Simulation summary

Task: estimate the r²SCAN+rVV10 result for NO-for-S substitution in a suspended 2H-MoS2 monolayer (remark: the same atoms are lower as another defect; a lower bound, as the guest's own compounds aren't counted; not checked against measurements).
Answer: formation energy of the neutral defect under Mo-rich conditions, with N from N2 gas and O from O2 gas -0.12 eV and formation energy of the neutral defect under S-rich conditions, with N from N2 gas and O from O2 gas 1.27 eV